DFT results

Crystal & Case & Functional & r(C···H) of the scissile bond in the transition structure [angstrom] & Magnitude of the TS imaginary frequency with the slab atoms held fixed [1/cm] & net Bader charge of the adsorbate at the transition state [e] & ΔZPE‡ (forward) [eV] \\
\hline
CH$_{3}$OH* → CH$_{2}$OH* + H* on Ir(111) already carrying 2.9 × 10¹⁴ CH$_{2}$CHCH$_{2}$/cm² & 1.03 nm² cell & rev-vdW-DF2 & 1.52 & 789 & 0.01 & -0.14 \\
decomposition of surface-bound CH$_{3}$CH$_{2}$CH$_{3}$ to surface-bound CH$_{3}$CH$_{2}$CH$_{2}$ and hydrogen adatom on Rh(100) & - & rev-vdW-DF2 & 1.56 & 777 & -0.01 & -0.15 \\